First-principles data

Task: estimate the r2SCAN on HSE06 geometries result for the complex formed by a Ba-on-Hf substitution and a S-on-O substitution in m-hafnium oxide (charge +1, spin 1/2, on the O site with 3 Hf at a mean 2.08 Å, about C1 symmetry, nucleus: Ba with 7 O at 2.34 to 3.36 Å and 1 S at 2.84 Å, part of the defect, 2.84 Å from the atom with the most spin) (remark: this charge is never the stable one; the isotropic part lacks core polarization).
Answer: isotropic ¹³⁷Ba hyperfine coupling a 15.3 MHz and anisotropic ¹³⁷Ba hyperfine parameter b (A∥ = a + 2b) 16.8 MHz